The (010) surface of BaSi2O2N2 [Pbcn] (ending in N over Si) was studied in r²SCAN, where its out-of-plane displacement of outer nitrogen atoms (positive away from the slab centre) equals -0.03 Å. An Al dopant on a Zn site in KZn2BO3Cl2 [R32, No. 155] (optimal growth conditions for forming the defect) was studied in r2SCAN with HSE06 band edges (remark: further charges may be stable), where its defect formation energy of the +1 charge state for E_F at the valence band edge equals -2.41 eV, its defect formation energy of the 0 charge state for E_F at the valence band edge equals 2.51 eV and its defect formation energy of the -1 charge state for E_F at the valence band edge equals 8.18 eV. Within r²SCAN, a self-trapped electron in Li2ZnSnSe4 [Pc] is found to have a polaron stabilization energy of 0.13 eV, a level position below the CBM of 0.69 eV and a lattice distortion energy of 0.56 eV. Within r²SCAN, interstitial La diffusion in zinc blende InP [F-43m, No. 216] (charge state +3) is found to have an energy barrier for three-dimensional migration of 0.85 eV. Within r2SCAN+rVV10 with HSE06 band edges, a Fe dopant on a Mg site in InMg2AgTe4 [I-42m, No. 121] (optimal growth conditions for forming the defect) is found to have a ΔH_f (E_F = E_VBM + E_g/2) of 0.42 eV. Within r2SCAN+rVV10, the (510) facet of SbF5 [C2/c, No. 15] (top layer F (out of 5 F), then 2 F (out of 5 F), 3 F (out of 5 F), 2 Sb, 4 F (out of 5 F) and 5 F) is found to have an E_surf of 0.16 J m⁻². A random alloy of Zn0.75Ni0.25Cr2O4 [Fd-3m] was studied in r2SCAN+U, where its average Zn–O bond length equals 1.96 Å and its average Ni–O bond length equals 1.97 Å. Within HSE, Se on Si's site next to interstitial Ni in diamond cubic Si [Fd-3m] is found to have a binding energy E_b (positive means attraction) for Fermi level at the valence band maximum of -0.02 eV, a binding energy E_b (positive means attraction) for Fermi level in the middle of the gap of 0.04 eV, a binding energy E_b (positive means attraction) for Fermi level at the conduction band minimum of 0.16 eV and a binding energy E_b (positive means attraction) for neutral pair from neutral constituents of 0.16 eV. Within r²SCAN, the (010) facet of Nb3TiB4 [Pmm2, No. 25] (top layer TiNbB2, then Nb2B2 and, on the other side, top layer Nb2B2, then TiNbB2) is found to have an average surface energy of 3.92 J m⁻² and a half the trace of the mean surface stress tensor (tensile positive) of 1.9 N/m. A S dopant on an O site in BeSeO3·H2O [P212121, No. 19] (Wyckoff position 4a (0.21, 0.83, 0.88)) was studied in r2SCAN with HSE06 band edges, where its unpaired-electron count n_unp at a net charge of +2 equals 0.00, its unpaired-electron count n_unp at a net charge of +1 equals 1, its unpaired-electron count n_unp at a net charge of 0 equals 0.00, its unpaired-electron count n_unp at a net charge of -1 equals 1 and its unpaired-electron count n_unp at a net charge of -2 equals 0.00. A Ba vacancy defect in PdBaS2 [Cmcm, No. 63] (optimal growth conditions for forming the defect) was studied in r2SCAN+rVV10 with HSE06 band edges, where its defect formation energy of the 0 charge state for E_F at the valence band edge equals 2.10 eV and its defect formation energy of the -2 charge state for E_F at the valence band edge equals 3.18 eV. The (001) facet of Zn5Sc4Y [P4/mmm, No. 123] (top layer Zn, then Sc) was studied in r²SCAN, where its work function Φ equals 4.30 eV.